[r²SCAN + SOC] MgCd4S5 (R3m), holes: maximum power factor per unit relaxation time (PF/τ) at 600 K = 23 ×10¹⁰ W/(m K² s), maximum power factor per unit relaxation time (PF/τ) at 900 K = 44 ×10¹⁰ W/(m K² s)
[r²SCAN + SOC] ordered CdTe₀.₈Se₀.₂ (P3m1), holes (remark: The undoped crystal's own electrons and holes change the coefficient by 10 μV/K or more up to 10¹⁹ per cm³ at 900 K, and the second set's often at heavier doping and lower temperature too. Those values hang on the gap, and on giving electrons and holes the same relaxation time. r2SCAN usually makes a gap too narrow. HSE06 gives these bands a gap of 0.89 eV): maximum PF/τ at 300 K with a Seebeck coefficient of at least 100 μV/K in magnitude = 1.2 ×10¹⁰ W/(m K² s), maximum PF/τ at 600 K with a Seebeck coefficient of at least 100 μV/K in magnitude = 9.3 ×10¹⁰ W/(m K² s)
[r²SCAN + SOC] Al₃ScC₃ (P6₃/mmc), holes (remark: The undoped crystal's own electrons and holes change the coefficient by 10 μV/K or more up to 10¹⁹ per cm³ at 600 K and up to 10²⁰ at 900 K, and the second set's often at heavier doping and lower temperature too. Those values, of which some even have their sign reversed, hang on the gap, and on giving electrons and holes the same relaxation time. r2SCAN usually makes a gap too narrow. HSE06 gives these bands a gap of 0.74 eV): maximum PF/τ at 300 K with a Seebeck coefficient of at least 100 μV/K in magnitude = 4.4 ×10¹⁰ W/(m K² s), maximum PF/τ at 600 K with a Seebeck coefficient of at least 100 μV/K in magnitude = 12 ×10¹⁰ W/(m K² s)
[HSE06 + SOC] ordered Sn₀.₈Ge₀.₂Te₀.₈Se₀.₂ (R3m), holes: maximum PF/τ at 300 K with a Seebeck coefficient of at least 100 μV/K in magnitude = 2.8 ×10¹⁰ W/(m K² s), maximum PF/τ at 600 K with a Seebeck coefficient of at least 100 μV/K in magnitude = 43 ×10¹⁰ W/(m K² s)
[HSE06 + SOC] MgZn4Se5 (P3m1), holes: maximum PF/τ at 600 K with a Seebeck coefficient of at least 100 μV/K in magnitude = 9.6 ×10¹⁰ W/(m K² s)
[r²SCAN + SOC] Pb₃La₅P (P6₃/mcm), free carriers (electrons) (remark: The undoped crystal's own electrons and holes change the coefficient by 10 μV/K or more up to 10²⁰ per cm³ at 300 K, up to 10²¹ at 600 K and up to 10²¹ at 900 K, and the second set's often at heavier doping and lower temperature too. Those values hang on the gap, and on giving electrons and holes the same relaxation time. r2SCAN can close a real gap): maximum power factor per unit relaxation time (PF/τ) at 300 K = 11 ×10¹⁰ W/(m K² s)
[HSE06 + SOC] PtCs₂I₆ (Fm-3m), holes: maximum PF/τ at 300 K with a Seebeck coefficient of at least 100 μV/K in magnitude = 17 ×10¹⁰ W/(m K² s)
[HSE06 + SOC] fluoborite (Mg₃BO₃F₃), holes (remark: The holes are so heavy that they may hop rather than move in bands, which the calculation assumes): maximum power factor per unit relaxation time (PF/τ) at 300 K = 9.5 ×10¹⁰ W/(m K² s), maximum power factor per unit relaxation time (PF/τ) at 600 K = 12 ×10¹⁰ W/(m K² s), maximum power factor per unit relaxation time (PF/τ) at 900 K = 15 ×10¹⁰ W/(m K² s)
[HSE06 + SOC] YLiF₄ (I4₁/a), free carriers (electrons): maximum power factor per unit relaxation time (PF/τ) at 300 K = 3.3 ×10¹⁰ W/(m K² s), maximum power factor per unit relaxation time (PF/τ) at 600 K = 7.9 ×10¹⁰ W/(m K² s), maximum power factor per unit relaxation time (PF/τ) at 900 K = 13 ×10¹⁰ W/(m K² s)
[r²SCAN + SOC] TiSr₂O₄ (P2₁/c), holes (remark: The holes are so heavy that they may hop rather than move in bands, which the calculation assumes): maximum power factor per unit relaxation time (PF/τ) at 300 K = 7.6 ×10¹⁰ W/(m K² s), maximum power factor per unit relaxation time (PF/τ) at 600 K = 9.6 ×10¹⁰ W/(m K² s), maximum power factor per unit relaxation time (PF/τ) at 900 K = 10 ×10¹⁰ W/(m K² s)
[HSE06 + SOC] Al₃Mo (C2/m), free carriers (electrons): maximum PF/τ at 600 K with a Seebeck coefficient of at least 100 μV/K in magnitude = 9.2 ×10¹⁰ W/(m K² s)
[r²SCAN + SOC] ordered Bi₂Te₂.₅Se₀.₅ (C2/m), holes (remark: The undoped crystal's own electrons and holes change the coefficient by 10 μV/K or more up to 10²¹ per cm³ at 300 K, up to 10²¹ at 600 K and up to 10²¹ at 900 K, and the second set's often at heavier doping and lower temperature too. Those values, of which some even have their sign reversed, hang on the overlap, and on giving electrons and holes the same relaxation time. r2SCAN can close a real gap. HSE06 gives these bands no gap): maximum power factor per unit relaxation time (PF/τ) at 300 K = 2.6 ×10¹⁰ W/(m K² s)
[HSE06 + SOC] RhNa₃Cl₆ (P-31c), free carriers (electrons): maximum power factor per unit relaxation time (PF/τ) at 300 K = 10 ×10¹⁰ W/(m K² s), maximum power factor per unit relaxation time (PF/τ) at 600 K = 11 ×10¹⁰ W/(m K² s), maximum power factor per unit relaxation time (PF/τ) at 900 K = 10 ×10¹⁰ W/(m K² s)
[HSE06 + SOC] MoBa₃O₆ (P2₁/c), holes (remark: The holes are so heavy that they may hop rather than move in bands, which the calculation assumes): maximum power factor per unit relaxation time (PF/τ) at 900 K = 16 ×10¹⁰ W/(m K² s)
[DFT-HSE06] beta-La2WO6 (P212121), electrons (remark: The electrons are so heavy that they may hop rather than move in bands, which the calculation assumes): maximum power factor per unit relaxation time (PF/τ) at 300 K = 4.5 ×10¹⁰ W/(m K² s), maximum power factor per unit relaxation time (PF/τ) at 600 K = 4.3 ×10¹⁰ W/(m K² s), maximum power factor per unit relaxation time (PF/τ) at 900 K = 4.2 ×10¹⁰ W/(m K² s)
[r²SCAN + SOC] Ti₇Ca₂O₁₆ (R-3), free carriers (electrons) (remark: The electrons are so heavy that they may hop rather than move in bands, which the calculation assumes): maximum power factor per unit relaxation time (PF/τ) at 300 K = 19 ×10¹⁰ W/(m K² s), maximum power factor per unit relaxation time (PF/τ) at 600 K = 24 ×10¹⁰ W/(m K² s), maximum power factor per unit relaxation time (PF/τ) at 900 K = 25 ×10¹⁰ W/(m K² s)